First-principles data

crystal & space group & functional & remark & K/G & longitudinal wave speed c$_{L}$ [km s⁻¹] & shear wave velocity [km s⁻¹] & average acoustic velocity [km s⁻¹] & Debye temp. [K] & lower limit of lattice thermal conductivity [W/m-K] \\
\hline
rhombohedral MgZn$_{2}$WO$_{6}$ & R3 & r²SCAN & - & 2.03 & 6.19 & 3.37 & 3.76 & 509 & 1.5 \\
monoclinic AgGaAl$_{4}$ & P2$_{1}$/m & r²SCAN & metallic, and in good metals electrons carry most of the heat & 3.12 & 5.14 & 2.43 & 2.74 & 321 & 0.86 \\